First-principles data

mBJ run on spinel cobalt rhodite, -2% isotropic strain within the (001) plane finished: magnetic moment per atom = 0.00 μB/atom
r2SCAN meta-GGA run on Ti4Ru5Ni [P4/mmm], -1.5% biaxial strain in the (110) plane finished: magnetic moment per atom = 0.19 μB/atom